Computed values

tetragonal intermetallic Ti<sub>3</sub>MnRh<sub>2</sub> (space group P4/mmm, tetragonal), point defect Ti<sub>Mn</sub><sup>0</sup>, relative to the pure elements, supercell of 24 atoms
functional: MACE-MPA-0 (machine-learned potential)
formation enthalpy: 1.13 eV

inverse Heusler Fe<sub>2</sub>CoSi, point defect V<sub>Si</sub><sup>0</sup>, relative to the pure elements, supercell of 32 atoms
functional: r²SCAN
formation enthalpy: 3.60 eV

tetragonal titanium platinum phosphide TiPt<sub>5</sub>P (space group P4/mmm, tetragonal), point defect V<sub>Ti</sub><sup>0</sup>, relative to the pure elements, supercell of 28 atoms
functional: r²SCAN
formation enthalpy: 2.44 eV

Ta3Ru2Al (space group P4/mmm), neutral Al vacancy, 24-atom cell, from the pure elements
functional: HSE
remark: doubtful: it includes the strain energy of another functional's geometry
formation enthalpy: 3.06 eV